r²SCAN run on Sc3NiPd2Ga3 (space group P-62m) finished: Ni–Ga nearest-neighbor distance = 2.48 angstrom, Pd–Ga nearest-neighbor distance = 2.71 angstrom, Sc–Pd nearest-neighbor distance = 2.76 angstrom